{"formula": "Cd₄KAs₃", "sg": "R3̄m", "case": "point defect S_As (8-fold site), substituted fraction x = 1/12", "xc": "DFT-r2SCAN", "substitution energy [eV]": -0.22}
{"formula": "FeSO4", "sg": "Pmn21", "case": "(100) surface, 8.9 Å film", "xc": "HISS", "remark": "not the ground state", "electron affinity χ [eV]": 2.57}
{"formula": "Ti₃Te₂", "sg": "I4/mmm", "case": "2D form, layer count 1", "xc": "vdW-DF2", "formation energy from the elements [eV per atom]": -0.36}
{"formula": "Zn₃Pd₅Sr₄", "sg": "P6̄m2", "case": "point defect In_Zn (site 2 of 2), substituted fraction x = 1/9", "xc": "OFR2", "remark": "doubtful: it includes the strain energy of another functional's geometry", "substitution energy [eV]": -0.08}
{"formula": "Zr3Ti2Zn", "sg": "P4/mmm", "case": "(110) surface, 6.4 Å film", "xc": "DFT (LDA)", "work function φ [eV]": 4.08}
{"formula": "orthorhombic SiSe₂", "sg": "Ibam", "case": "point defect Bi_Si, substituted fraction x = 1/16", "experimental value": "undoped SiSe2 (phase not stated): band gap = 2.4 eV", "xc": "HSE06+D3(BJ)", "theoretical largest energy gap near the Fermi level [eV]": 2.222, "theoretical gap between the highest occupied and lowest unoccupied levels [eV]": 0.000}
{"formula": "Au₄Ti", "sg": "C2/m", "case": "point defect Ga_Au, substituted fraction x = 1/24", "xc": "DFT-r2SCAN", "unit-cell parameter a [Å]": 9.137, "unit-cell edge length b [Å]": 4.041, "c lattice constant [Å]": 6.463, "avg. dopant–NN distance (12 neighbors) [Å]": 2.862, "per-atom volume change ΔV/V_0 [%]": -0.140}
{"formula": "Mn6Co6WGe5", "sg": "P-62m", "case": "middle pair", "xc": "SevenNet-0 (machine-learned potential)", "remark": "doubtful: the cell, or its vacuum, may be too small for this result", "pair binding energy (negative = bound) [eV]": 0.142}
{"formula": "ordered W₀.₇₅Mo₀.₂₅S₀.₅Se₁.₅", "sg": "P6̄m2", "case": "point defect Moᵢ⁰, 36-atom host supercell", "xc": "DFT-HSE06", "remark": "doubtful", "total magnetic moment per cell [μB]": 0.500, "largest single-site spin moment (m_max) [μB]": 0.124}
{"formula": "Zr2PdNi3In2", "sg": "P-4m2", "case": "Ti substituting for Zr, 1 in 8", "xc": "DFT-PBEsol", "DOS within ~0.4 eV of E_F [states/eV per atom]": 0.706}
{"formula": "ordered CaIr₂Ga₁.₅Al₀.₅", "sg": "P4̄m2", "xc": "DFT-r2SCAN", "DOS within ~0.4 eV of E_F [states/eV per atom]": 0.364}
{"formula": "HfCo2Ga", "sg": "P63/mmc", "xc": "DFT-PBEsol", "c33 [GPa]": 262.3, "c44 [GPa]": 66.74, "ν_H": 0.336}